According to optB88-vdW on rev-vdW-DF2 geometries, an ordered monolayer of the amine C18H39N (R-NH2 → RNH2*, R = octadecyl) on clean Cu(111) single-crystal surface (coverage 5.21 molecules nm⁻², 2 per surface cell) (remark: this kind of calculation missed its lab check; such changes were mostly too negative; noisy by about 0.05 eV) has a change in work function after coating (Δφ) of -2.86 eV.

According to r2SCAN+rVV10 + SOC, substitutional Co on the Hf site in freestanding 1T-HfS2 monolayer (remark: such values missed their lab check) has a transition level ε(1−/0) measured from the VBM of 0.30 eV, a transition level ε(1−/0) measured down from the CBM of 1.26 eV, a (0/-1) charge transition level relative to the vacuum level of -6.34 eV, a transition level ε(2−/1−) measured from the VBM of 1.54 eV, a transition level ε(2−/1−) measured down from the CBM of 0.02 eV and a (-1/-2) charge transition level relative to the vacuum level of -5.10 eV.

According to HSE06 (partly with r2SCAN force constants) + T-matrix and Boltzmann transport, Gd substituting for Ga (Gd_Ga) in cubic GaAs (uncharged defects, concentration 1×10^20 cm^-3) (remark: the same calculation in r2SCAN missed its lab check; from a small supercell, whose images affect the defect strongly) has an average phonon-defect relaxation rate 1/τ at 0.5 THz, force-constant change only of 0.17 ns⁻¹, an average phonon-defect relaxation rate 1/τ at 1 THz, force-constant change only of 4.6 ns⁻¹, an average phonon-defect relaxation rate 1/τ at 1.5 THz, force-constant change only of 180 ns⁻¹, an average phonon-defect relaxation rate 1/τ at 2 THz, force-constant change only of 110 ns⁻¹, an average phonon-defect relaxation rate 1/τ at 3 THz, force-constant change only of 49 ns⁻¹ and an average phonon-defect relaxation rate 1/τ at 4 THz, force-constant change only of 4.0 ns⁻¹.

At the ωB97M-V//ωB97X-D3(BJ) level, the gas-phase dissociation V(O)H⁺ → VO⁺ + H (remark: not checked against measurements) shows an E_diss at 0 K of 1.56 eV.

According to rev-vdW-DF2, the bond scission of adsorbed BHCl2 that gives BCl2* and H* on rhodium (111) has a breaking B-H bond distance at the TS of 1.82 Å, an abs(ν_imag) at the TS, rigid slab of 346 1/cm, a net Bader charge on the adsorbate in the activated complex of -0.13 e and a zero-point vibrational energy correction to the forward reaction barrier of -0.06 eV.

According to r2SCAN ΔSCF on r2SCAN+rVV10 geometries, a Cl atom (in Cl5Si2; bonded to Si, and to Al of the surface; Cl-Si 2.39 Å, Cl-surface Al 2.39 Å) of reacted Si2Cl6 (split into Cl5Si2 (on Al and O) and Cl (on Al)) on bare α-Al2O3(0001) (coverage 0.73 per nm²) (remark: its lab check passed, but had no case like this; other products may be lower) has a Cl 2p3/2 core-electron binding energy (CEBE) from the adsorbate-free substrate's vacuum level on a scale anchored to one measured line of 203.79 eV.

According to binary-encounter-Bethe (BEB) theory on Hartree-Fock orbitals with an ωB97M-V threshold, gaseous Sc(SiH3)3 (name: tris(silyl)scandium) (remark: not checked against measurements; Hartree-Fock's electronic state may differ from DFT's) has a peak electron-impact total ionization cross section (TICS) of 18.4 Å² and a peak position of the electron-impact ionization cross section of 56 eV.

At the r²SCAN level, an excess Ru atom in non-crystalline W4N (seeded in the largest open-volume sites and relaxed, site-averaged) (remark: a learned potential made the glass) shows a QB(Ru) at the TS of the lowest-Ea hop of -0.38 e, a volume assigned to ruthenium by Bader partitioning at the transition state of the lowest-activation-energy hop of 15.8 Å^3, a magnetic moment of Ru at the saddle point of the lowest-barrier hop of 0.0 Bohr magnetons and a nearest-neighbor distance of Ru at the saddle point of the lowest-barrier hop of 2.11 Å.

According to optB88-vdW//rev-vdW-DF2, C2H5* → C2H4* + H* on the Si-terminated NbSi2(10-12) surface (remark: not checked against measurements) has a reaction energy E_rxn, non-interacting separate adsorbates of 0.26 eV.

According to harmonic transition-state theory on RPBE//rev-vdW-DF2, the surface reaction cyclo[CH(SiI2)CHCHCHCH]* → cyclo[CH(SiI)CHCHCHCH]* + I* over the Si-terminated (111) plane of NiSi2 has a log10 of the rate constant of the forward reaction in s⁻¹ at 200 °C of 6.9, a log10 of the rate constant of the forward reaction in s⁻¹ at 300 °C of 8.0, a log10 of the rate constant of the forward reaction in s⁻¹ at 400 °C of 8.7 and a common logarithm of the rate constant of the back reaction in s⁻¹ per site, at 300 °C and unit coverages of 6.1.

According to r2SCAN+rVV10//rev-vdW-DF2, the reaction SiHCl* → SiCl* + H* on Si-terminated CoSi2(111) (remark: not checked against measurements) has a reaction energy E_rxn, non-interacting separate adsorbates of -0.38 eV.

At the GGA-PBEsol level, V_Pt-mediated Cu_Pt diffusion in Pt in Fm-3m (path: the lowest for long-range travel) (remark: a rival form or path lies close; this method missed its lab check) shows a migration volume ΔVm = ∂Em/∂P of 2.0 Å^3, a strain derivative of the migration barrier for biaxial strain in the (111) plane (tensile positive), minimum over orientations of -57 meV/%, a maximum ∂Em/∂ε_biax over orientations, (111) plane, tensile strain positive of -19 meV/%, a minimum strain derivative of the migration barrier over orientations, uniaxial stress along [100] (tensile strain positive) of -89 meV/% and a max. dE_m/dε over orientations (uniaxial stress ∥ [100], tensile ε > 0) of 35 meV/%.

At the TASK on r2SCAN geometries level, Si-doped InAs (F-43m, 6.25% of In sites substituted, 1.1×10²¹ cm⁻³) (periodic dopant array, charge state q = 0, cell fixed to the undoped r2SCAN+rVV10 lattice, no SOC) (remark: not checked against measurements) shows a doped-to-undoped band velocity ratio at the Fermi surface, corrected for supercell band folding of 0.97, an unfolded spectral weight at the Fermi wave vector kF of 87 %, a Si contribution to the band at the Fermi level of 6.0 % and a Fermi-surface band character from the original atom on the dopant site, before substitution of 3.2 %.

At the harmonic transition-state theory on RPBE//rev-vdW-DF2 level, TaCl4* → TaCl3* + Cl* on the Al-terminated Al3Ta(110) surface shows a common logarithm of the rate constant of the back reaction in s⁻¹ per site, at 300 °C and unit coverages of 7.7.

At the DD-PBE0 on r2SCAN geometries level, an excess Y atom in non-crystalline Al2O3 (q = +3, midgap Fermi level, mean over the most stable site in each supercell) (remark: not checked against measurements; a learned potential made the glass; the glass settled further in some cells) shows an insertion energy relative to an isolated Y atom of -9.22 eV.

At the CCSD(T)//ωB97X-D3(BJ) level, the gas-phase electron-impact dissociative ionization e + RuH(CO)3 → RuH(CO)2⁺ + CO + 2e (remark: not checked against measurements) shows a 0 K thermochemical threshold energy of 8.89 eV.

According to PBE0-D3(BJ)//ωB97X-D3(BJ), the insertion channel of the gas-phase SiH2 + NbCl5 reaction leading to Nb(SiH2Cl)Cl4 (remark: the same calculation in ωB97M-V missed its lab check on transition metals' reaction enthalpies) has a 298 K reaction enthalpy of -239.9 kJ/mol.

At the rev-vdW-DF2 level, adsorbed MoOCl4 on clean RuAl(110) (adsorbed as the whole molecule, 1.00 per square nanometre) (remark: the same calculation in r2SCAN+rVV10 missed its lab check; at best metastable, as a reacted form is lower in r2SCAN+rVV10) shows an adsorption energy (negative if bound) of -3.69 eV.

According to HSE06 ΔSCF on r2SCAN+rVV10 geometries, a C atom (in C2H5; bonded to 2 H and C, and to Ga of the surface) of reacted AlEt3 (split into C4H10Al (on O) and C2H5 (on Ga)) on bare amorphous InGaZnO4 (coverage 0.86 per nm²) (remark: its lab check passed, but had no case like this; one small patch, and a learned potential made the glass; other products may be lower) has a C 1s core-electron binding energy (CEBE) from the adsorbate-free substrate's vacuum level on a scale anchored to one measured line of 289.79 eV.

According to r2SCAN+rVV10, acetic acid adsorbed on AlN(0001), with NH2 on three in four of the top Al atoms and NH3 on the rest (adsorbed as the whole molecule, 1.00 per square nanometre) (remark: not checked against measurements; the slab has an unscreened polarization field; at best metastable, as a reacted form is lower in r2SCAN+rVV10) has an adsorption energy (negative if bound) of -0.63 eV.

At the rev-vdW-DF2//r2SCAN+rVV10 level, the ligand transfer F* + AlCl(CH3)2 → Cl* + AlF(CH3)2, which hands Cl to a top Hf atom (originally bonded to 6 F) on HfF4(100) (1.52 nm² surface cell) (remark: r2SCAN+rVV10 missed its lab check on barriers; a higher saddle may lie on the way; a lower path may exist) shows an activation energy Ea, referenced to the adsorbed state of 0.22 eV, an energy of the transition state relative to the isolated reactants of -1.23 eV, an energy barrier of the back reaction from the adsorbed products of 0.20 eV and an overall activation energy with desorption included, taken as the largest climb from any state to a later one of 1.46 eV.

According to DD-PBE0 on HSE06 geometries, an Al–vacancy defect pair (Al_Si–V_Si) in diamond cubic Si in Fd-3m (charge -2, spin 1/2, about C2h symmetry, nucleus: Si with 4 Si at 2.34 to 2.37 Å, 2.36 Å from the atom with the most spin, mean of 4 alike) has a Voronoi spin population of the atom of 0.020 electrons.

At the ωB97M-V/SMD//B3LYP-D4 with no outer waters and a literature proton hydration energy level, the aqueous equilibrium [V(H2O)6]³⁺ ⇌ [V(OH)(H2O)5]²⁺ + H⁺ (remark: this method missed its lab check; the method's mean absolute error on like measurements is 4.1 log units) shows an acid ionization constant (pK_a) at 25 °C of -7.5 and a standard Gibbs free energy of reaction at 25 °C of -42.7 kJ/mol.

At the rev-vdW-DF2 with HSE06 band edges level, Ti substituting for La (Ti_La) in hexagonal La2O3 (each chemical potential set to the energy per atom of the pure element) (remark: not checked against measurements) shows a defect formation enthalpy with the Fermi energy at midgap of 0.90 eV and a preferred defect charge q with the electron chemical potential at mid-gap of 1 e.